First-principles data

1. BeV2O6 in P43212: r2SCAN+U theoretical band gap 2.75 eV
2. monoclinic CsAlGeO4 in P21: r2SCAN density 4.07 g/cm³, energy above competing phases 13 meV/atom, cohesive energy 5.25 eV/atom
3. tetragonal MoNi14Si(101) slab in P4/mmm: r2SCAN (remark: on the MoNi7 side of (101), N next to Mo, H to Ni) energy of NH3's fragments side by side in r2SCAN -1.34 eV
4. tetragonal GdAg8Hg16Ga7S32 in P-42m: r2SCAN (remark: the magnetic order is undecided) magnetic moment 0.11 μB per atom
5. Bi2S3 in R-3m: r2SCAN electronic permittivity by r2SCAN 10.19; vs measured: Bi2S3 (orthorhombic, Pnma): electronic permittivity = 10.9
6. tetragonal Lu2Zn4HfO4S5 in I-4m2: r2SCAN formation energy -2.21 eV per atom
7. orthorhombic CsKSe2 in Pmc21: r2SCAN+rVV10 magnetic moment 0.00 μB per atom
8. Mg9MnO10 in Cmmm, (001) surface: r2SCAN surface energy 1.03 J/m²
9. orthorhombic Mo6Cu3Zn2Al13(312) slab in Pmmm: r2SCAN work function 4.50 eV
10. Ti8Ru13Ge7 in P4/nmm: r2SCAN (remark: the magnetic order is undecided) magnetic moment 0.00 μB per atom
11. tetragonal CuGa3As2Te2(001) slab in P-4m2: r2SCAN+rVV10 surface energy 0.56 J/m²
12. cubic Li2ZnNi3O8 in P213: HSE06 theoretical band gap 2.75 eV
13. In2P3N7 in C2: r2SCAN formation energy -0.36 eV per atom
14. monoclinic Li31Zr16N31 in Cm: HSE06 theoretical band gap with spin-orbit coupling 1.45 eV
15. trigonal Cu3Ti4Te8(0001) slab in P-3m1, slab: large: r2SCAN adsorption energy of H2O by r2SCAN -0.67 eV, adsorption energy of NH3 by r2SCAN -1.10 eV, adsorption energy of H2O less that of NH3 by r2SCAN 0.43 eV
16. tetragonal La2Zn2O2Te2Se in I-4m2: r2SCAN volume 23.6 Å³ per atom
17. Sr5Pb3F in I4/mcm: r2SCAN density 5.89 g/cm³, energy above competing phases -9 meV/atom, cohesive energy 3.35 eV/atom, states at Fermi level 0.45 per eV per atom
18. rhombohedral Au3Ti8N6(0001) slab in R3m: r2SCAN surface energy 0.96 J/m²
19. Hf6Cd4Tl2N3 in C2/m, (001) surface: LDA work function 4.59 eV
20. tetragonal NaY2ScAl2Hf2O12 in I-42d: r2SCAN formation energy -3.54 eV per atom
21. orthorhombic AgScHfSe4 in Imma: HSE06 formation energy -1.40 eV per atom
22. MgHfPt2Sb2 in P-4m2: r2SCAN+rVV10 bulk modulus 126 GPa
23. monoclinic CsBeSiH5 in P21/c: r2SCAN shear modulus 3 GPa, Young's modulus 8 GPa
24. rhombohedral Hg3Si4O8 in R-3m: HSE06 theoretical least direct gap 1.96 eV, theoretical band gap with spin-orbit coupling 0.86 eV, density 4.09 g/cm³, energy above competing phases 43 meV/atom
25. cubic Cu24Al7As(110) slab in Pm-3m: r2SCAN surface energy 1.65 J/m²
26. monoclinic Y10O9(O2)6 in C2/m: HSE06 theoretical band gap 5.48 eV
27. monoclinic hafnium tetrachloride (HfCl4) in P2/c: G0W0 with spin-orbit coupling theoretical band gap 6.63 eV
28. Co3Ni2Al5 in R-3m: r2SCAN bulk modulus 175 GPa
29. Zn4TeSe3 in P3m1: r2SCAN+rVV10 formation energy -0.73 eV per atom
30. RbK3Te4 in Pmm2: r2SCAN+rVV10 formation energy -0.95 eV per atom
31. cubic Pt2GaGe3(221) slab in Pn-3m: r2SCAN surface energy 0.89 J/m²
32. cubic Ir2GaAl in Fm-3m: r2SCAN volume 13.6 Å³ per atom